Calculated properties

Task: estimate the HSE06//r²SCAN+rVV10 result for fluorinated anatase TiO2(101), with 5.2 terminal F and 5.2 bridging F per nm², after adsorbing 1.7 HF per nm² (1.16 nm² supercell) (remark: a rebuilt layer, which a real surface needn't reach).
Answer: valence band maximum of the slab's upper half relative to vacuum -9.57 eV and vacuum-referenced CBM projected on the upper half of the slab -5.63 eV